Computed values

Task: estimate the RPBE//r²SCAN+rVV10 result for the removal of one surface atom as Ag(g) on initially clean Ag(100) after adsorption of 24.1 O atoms per nm² (1.33 nm² cell) (remark: not checked against measurements; a rebuilt layer, which a real surface needn't reach; an upper bound; the slab may be too thin).
Answer: removal energy (at the easiest site found, with any ligands taken from the surface) 1.91 eV

Task: estimate the r²SCAN+rVV10 result for the removal of one surface atom as ZrCl4(g) on initially bare ZrN(100), after adsorbing 7.2 Cl per nm² (0.84 nm² cell) (remark: not checked against measurements; an upper bound).
Answer: removal energy (at the easiest site found, with any ligands taken from the surface) 4.88 eV

Q: What does HSE06//r²SCAN+rVV10 give for the removal of one surface atom as SiS(g) on initially unpassivated 4H-SiC(11-20) with 14.9 nm⁻² adsorbed S (1.07 nm² cell) (remark: not checked against measurements; a rebuilt layer, which a real surface needn't reach; an upper bound)?
A: The removal energy (at the easiest site found, with any ligands taken from the surface) is 4.57 eV.

Task: estimate the r²SCAN+rVV10 result for the removal of one surface atom as SiCl4(g) on 4.0 nm⁻² HCl adsorbed on β-Si3N4(0001) with 6.0 nm⁻² OH and 6.0 nm⁻² NH (1.50 nm² cell) (remark: not checked against measurements; a rebuilt layer, which a real surface needn't reach; an upper bound; the starting surface has a lower form).
Answer: removal energy (at the easiest site found, with any ligands taken from the surface) 5.02 eV

Q: What does RPBE//r²SCAN+rVV10 give for the removal of one surface atom as IrF6(g) on Ir(111)-(2×2)-O (0.25 ML O in fcc hollows) with 23.6 F per nm² adsorbed (1.02 nm² cell) (remark: not checked against measurements; a rebuilt layer, which a real surface needn't reach; an upper bound)?
A: The removal energy (at the easiest site found, with any ligands taken from the surface) is -0.38 eV.

Task: estimate the rev-vdW-DF2//r²SCAN+rVV10 result for the removal of one surface atom as WOF4(g) on W(110) with 3.5 F atoms per nm² coadsorbed with a pre-existing (2×1) half monolayer of O in three-fold hollow sites (1.13 nm² cell) (remark: not checked against measurements; an upper bound).
Answer: removal energy (at the easiest site found, with any ligands taken from the surface) 6.21 eV

Task: estimate the r²SCAN+rVV10 result for the removal of one surface atom as SiCl3(g) on Si0.5Ge0.5(100)-(2×1), each dimer atom carrying one H, after 3.3 HCl per nm² have adsorbed (1.23 nm² cell) (remark: not checked against measurements; a rebuilt layer, which a real surface needn't reach; an upper bound; one random arrangement of the alloy).
Answer: removal energy (at the easiest site found, with any ligands taken from the surface) 2.95 eV

Task: estimate the rev-vdW-DF2//r²SCAN+rVV10 result for the removal of one surface atom as InF3(g) on InP(110) + 20.4 F/nm² (adsorbed on the bare surface) (1.47 nm² cell) (remark: not checked against measurements; a rebuilt layer, which a real surface needn't reach; an upper bound).
Answer: removal energy (at the easiest site found, with any ligands taken from the surface) 3.22 eV

Task: estimate the rev-vdW-DF2//r²SCAN+rVV10 result for the removal of one surface atom as GaCl3(g) on GaAs(110) + 17.7 Cl/nm² (adsorbed on the bare surface) (1.35 nm² cell) (remark: not checked against measurements; a rebuilt layer, which a real surface needn't reach; an upper bound).
Answer: removal energy (at the easiest site found, with any ligands taken from the surface) 0.71 eV

Task: estimate the RPBE//r²SCAN+rVV10 result for the removal of one surface atom as AuI(g) on initially clean Au(100) after adsorption of 5.9 I atoms per nm² (1.34 nm² cell) (remark: not checked against measurements; an upper bound).
Answer: removal energy (at the easiest site found, with any ligands taken from the surface) 1.30 eV

Task: estimate the rev-vdW-DF2//r²SCAN+rVV10 result for the removal of one surface atom as H2O(g) on fluorinated MgO(111), with 13.1 bridging F per nm², after adsorbing 8.7 HF per nm² (0.92 nm² cell) (remark: not checked against measurements; a rebuilt layer, which a real surface needn't reach; an upper bound).
Answer: removal energy (at the easiest site found, with any ligands taken from the surface) 1.13 eV

Task: estimate the HSE06//r²SCAN+rVV10 result for the removal of one surface atom as Ge(g) on initially clean Ge(100)-p(2×2) with buckled dimers after adsorption of 0.8 S atoms per nm² (1.28 nm² cell) (remark: not checked against measurements; an upper bound).
Answer: removal energy (at the easiest site found, with any ligands taken from the surface) 3.75 eV

Q: What does RPBE//r²SCAN+rVV10 give for the removal of one surface atom as NH3(g) on GaN(0001) (0.75 ML NH2 and 0.25 ML NH3 filling the Ga top sites) + 1.9 HF adsorbed per nm² (1.05 nm² cell) (remark: not checked against measurements; an upper bound; the polar slab has an unscreened field)?
A: The removal energy (at the easiest site found, with any ligands taken from the surface) is 0.01 eV.

Task: estimate the rev-vdW-DF2//r²SCAN+rVV10 result for the removal of one surface atom as CF4(g) on diamond(100)-(2×1), with one H on each dimer atom, after replacing 7.9 H per nm² by F (1.01 nm² cell) (remark: not checked against measurements; an upper bound).
Answer: removal energy (at the easiest site found, with any ligands taken from the surface) 8.44 eV

Q: What does rev-vdW-DF2//r²SCAN+rVV10 give for the removal of one surface atom as SiCl4(g) on originally adsorbate-free Si(111) in the (2×2) adatom/rest-atom reconstruction, with 10.4 Cl nm⁻² added by adsorption (1.53 nm² cell) (remark: not checked against measurements; a rebuilt layer, which a real surface needn't reach; an upper bound)?
A: The removal energy (at the easiest site found, with any ligands taken from the surface) is 1.27 eV.

Task: estimate the HSE06//r²SCAN+rVV10 result for the removal of one surface atom as ZrCl4(g) on rearranged form of bare monoclinic ZrO2(001), after replacing 5.6 O per nm² by 2 Cl each (1.07 nm² cell) (remark: not checked against measurements; a rebuilt layer, which a real surface needn't reach; an upper bound).
Answer: removal energy (at the easiest site found, with any ligands taken from the surface) 1.98 eV